When MnCo<sub>4</sub>Ge<sub>6</sub> in I-42m, #121 is calculated with r2SCAN (remark: the magnetic order is undecided), the net magnetization is 0.45 μB/atom.
We ran r2SCAN+rVV10 on BiCdSe<sub>2</sub>Br in Pnma, #62 and found that its theoretical density is 6.86 g/cm^3, its energy above the convex hull of competing phases is -10 meV atom⁻¹ and its E<sub>coh</sub> per atom is 2.84 eV/atom.
When L12 NbZn<sub>3</sub> is calculated with r2SCAN+rVV10, the shear modulus is 84 GPa and the E-modulus is 211 GPa.
We ran r2SCAN on Co<sub>2</sub>Sn<sub>13</sub> in P-1, #2 and found that its bulk modulus is 54 GPa.
We ran r2SCAN+rVV10 on Bi<sub>3</sub>In<sub>4</sub>S<sub>10</sub> in P-1, #2 and found that its E<sub>f</sub>(V_S) at the surface is 1.17 eV.
When Sb<sub>Ge</sub> in ordered Ge<sub>0.5</sub>Si<sub>0.5</sub>S<sub>2</sub> in I-4, #82 is calculated with the study of a defect (r2SCAN, against HSE06's band edges), the ΔE<sub>f</sub> of the defect at midgap under optimal growth conditions for its formation is 1.11 eV.
We ran HSE06 on cadmium tin nitride in Pmc2<sub>1</sub>, #26 and found that its theoretical smallest valence-to-conduction band separation at the same k-point is 0.50 eV.
When potassium hydrogen disulfate(1 1 -1) in P2<sub>1</sub>/c, #14 is calculated with r2SCAN, the ionization energy is 8.10 eV.
When SrBe<sub>2</sub>N<sub>2</sub> in I4/mcm, #140 is calculated with an optimally tuned hybrid (PBE-based, with a spin-orbit correction), the theoretical energy difference ΔE<sub>g</sub> between the smallest direct and fundamental band gaps using the optimally tuned (OT) hybrid is 0.13 eV.
We ran r2SCAN on SrLa<sub>4</sub>Si<sub>3</sub>O<sub>13</sub> in P-3, #147 (no spin) and found that its cell volume per atom is 14.1 Å³/atom.
We ran r2SCAN on Ta<sub>3</sub>Ru<sub>4</sub>Cu in Pmmm, #47 and found that its bulk modulus is 260 GPa.
When indium disilicate in C2/m, #12 is calculated with derived from HSE06, and from the study of self-trapping (r2SCAN+rVV10, with the carrier's self-interaction removed), with any spin-orbit correction, the theoretical bandgap with any SOC correction, minus the depth of the hole polaron level is 2.51 eV.